Computed values

Task: estimate the HISS result for NiBiO₄ (1 1 0) in #109 (9.5 Å slab) (remark: doubtful: this k-mesh is coarse for a metal).
Answer: EA 6.56 eV